1. bare Si(100), with buckled dimers (p(2×2)), band of the symmetric N-C stretch of CH3 bonded to N (mixed with the rock of CH3 bonded to N; the higher in wavenumber of 2 such; 2 modes per cell) at the reacting site after the step HfCp(NMe2)3 → Hf(C5H5)(NMe2)2* + NMe2*, 1.2 nm² cell: GGA-PBEsol (remark: not checked against measurements; the product may have lower forms) IR intensity per cell from the dynamic dipole normal to the surface 30 km/mol
2. low-cristobalite SiO$_2$(101) (single-silanol coverage: 4.9 nm⁻²), band of the O-H stretch of weakly hydrogen-bonded OH bonded to Si (the higher in wavenumber of 2 such; 2 modes per cell) at the reacting site after the step O-MoOCl3* + H → O-MoOCl2* + HCl (earlier: MoOCl4 binds at O-H and loses Cl as HCl), 1.6 nm² cell: r²SCAN+rVV10 (remark: not checked against measurements; the product may have lower forms) IR intensity per cell from the dynamic dipole normal to the surface 27 km/mol
3. amorphous InGaZnO4 with 6.9 OH per nm², band of the Al-O stretch of O bonded to Al, Ga and In (mixed with the In-O stretch of O bonded to Al, Ga and In; one mode per cell) at the reacting site before the step O-AlMe(OiPr)* + H2O → O-Al(OH)(OiPr)* + CH4 (earlier: AlMe2(OiPr) monomer binds at O-H and loses Me as CH4), 1.2 nm² cell: GGA-PBEsol (remark: not checked against measurements; one small patch, and a learned potential made the glass; rough, from few k-points) infrared intensity per cell, sum of the two in-plane polarizations 790 km/mol
4. β-Si$_3$N$_4$(0001) (NH$_2$: 6.0 nm⁻², NH: 6.0 nm⁻²), band of the N-H stretch of hydrogen-bonded NH2 bonded to Hf and Si (the higher in wavenumber of 2 such; one mode per cell) at the reacting site after the step N-HfCl3* + NH3 → N-HfCl2(NH2)* + HCl (earlier: HfCl4 binds at N-H and loses Cl as HCl), 1.5 nm² cell: GGA-PBEsol (remark: not checked against measurements; the product may have lower forms) IR intensity per cell from the dynamic dipole normal to the surface 40 km/mol
5. bare p(2x2) Ge(100) slab with buckled Ge–Ge dimers, band of the antisymmetric C-H stretch of CH3 bonded to N (the higher in wavenumber of 2 such; 11 modes per cell) at the reacting site after the step Hf(NMe2)4 → Hf(NMe2)3* + NMe2*, 1.3 nm² cell: GGA-PBEsol (remark: not checked against measurements; another conformer than in r2SCAN+rVV10; the product may have lower forms; rough, from few k-points) infrared intensity per cell, sum of the two in-plane polarizations 290 km/mol
6. hydroxylated m-HfO$_2$($\bar{1}$11) (2.3 terminal OH and 2.3 μ-OH per nm²), band of the O-H stretch of hydrogen-bonded OH bonded to two Hf (the lower in wavenumber of 2 such; one mode per cell) at the reacting site after the step O-H* + MoOCl4 → O-MoOCl3* + HCl, 1.3 nm² cell: r²SCAN+rVV10 (remark: not checked against measurements; other bonds also changed, which the equation doesn't show; the product may have lower forms) IR intensity per cell from the dynamic dipole normal to the surface 120 km/mol
7. La$_2$O$_3$(0001) (hexagonal, hydroxylated, 10.0 OH/nm²), band of the O-H stretch of weakly hydrogen-bonded OH bonded to three La (the higher in wavenumber of 2 such; one mode per cell) at the reacting site before the step O-HfCl3* + H2O → O-HfCl2(OH)* + HCl (earlier: HfCl4 binds at O-H and loses Cl as HCl), 1.2 nm² cell: GGA-PBEsol (remark: not checked against measurements; one of several forms of this termination) IR intensity per cell from the dynamic dipole normal to the surface 18 km/mol
8. clean Mo(110) surface, band of the symmetric C-H stretch of CH3 bonded to O (one mode per cell) at the reacting site before the step OMe* → H2C=O* + H* (earlier: OMe is adsorbed alone), 1.1 nm² cell: r²SCAN+rVV10 (remark: not checked against measurements) IR intensity per cell from the dynamic dipole normal to the surface 18 km/mol
9. GaN(10-10), with one NH2 on each top Ga and one H on each top N, band of the N-H stretch of weakly hydrogen-bonded NH bonded to three Ga (one mode per cell) at the reacting site before the step N-H* + HfCl4 → N-HfCl3* + HCl, 1.0 nm² cell: GGA-PBEsol (remark: not checked against measurements; rough, from few k-points) infrared intensity per cell, sum of the two in-plane polarizations 240 km/mol
10. clean Ru(0001) surface, band of the C-H stretch of CH2 bonded to C and three Ru (the higher in wavenumber of 2 such; one mode per cell) at the reacting site after the step ZnEt* → Zn* + Et* (earlier: ZnEt2 dissociates at its bond to Et), 1.0 nm² cell: r²SCAN+rVV10 (remark: not checked against measurements; the product may have lower forms) IR intensity per cell from the dynamic dipole normal to the surface 0.7 km/mol
11. clean Al(111) surface, band of the symmetric C-H stretch of CH3 bonded to Si (2 modes per cell) at the reacting site after the step SiMe3* → SiMe2* + Me* (earlier: SiMe3(NMe2) dissociates at its bond to NMe2), 1.1 nm² cell: rev-vdW-DF2 (remark: not checked against measurements; the product may have lower forms) IR intensity per cell from the dynamic dipole normal to the surface 15 km/mol
12. hydroxylated alpha-Al$_2$O$_3$ (0001) carrying 15.3 × 10¹⁴ bridging OH/cm², band of the C-C stretch of CH2 bonded to C and Si (mixed with the C-C stretch of CH3 bonded to C; rock of CH3 bonded to C; the lower in wavenumber of 2 such; one mode per cell) at the reacting site after the step O-H* + Si(nPr)Cl3 → O-Si(nPr)Cl2* + HCl, 1.4 nm² cell: r²SCAN+rVV10 (remark: not checked against measurements; the product may have lower forms) IR intensity per cell from the dynamic dipole normal to the surface 13 km/mol
13. Si$_{0.5}$Ge$_{0.5}$(100), with OH on each dimer's Si and H on its Ge, on alternate sides of the row, band of the Si-O stretch of OH bonded to Si (mixed with the bend of OH bonded to Si; motion of the slab's own bonds; the higher in wavenumber of 2 such; 2 modes per cell) at the reacting site before the step O-H* + SiMe3(NMe2) → O-SiMe3* + HNMe2, 1.2 nm² cell: r²SCAN+rVV10 (remark: not checked against measurements; one random arrangement of the alloy) IR intensity per cell from the dynamic dipole normal to the surface 2.1 km/mol
14. Ir(111) surface with a (2×2) overlayer of O in fcc hollows at 0.25 ML coverage, band of the skeletal bend at CH bonded to two C and Ir (mixed with the skeletal bend at Ir bonded to two C and 9 Ir; bend of CH bonded to two C and Ir; the highest in wavenumber of 4 such; 2 modes per cell) at the reacting site after the step RuCp2 → Ru(C5H5)* + C5H5*, 1.0 nm² cell: GGA-PBEsol (remark: not checked against measurements; the product may have lower forms) IR intensity per cell from the dynamic dipole normal to the surface 0.4 km/mol